First-principles data

With r2SCAN+rVV10, we obtain for HgC4N3H5Cl2 (P21/m) an energy spacing of the two uppermost valence bands of 0.00 eV. With r2SCAN, we obtain for KLi2AsO4 (#121) an energy spacing of the two uppermost valence bands of 0.00 eV. With r2SCAN, we obtain for hexagonal Cs2NaGaF6 an energy spacing of the two uppermost valence bands of 0.01 eV. With r2SCAN+rVV10, we obtain for Bi2TeSCl2 (#156) an energy spacing of the two uppermost valence bands of 0.00 eV.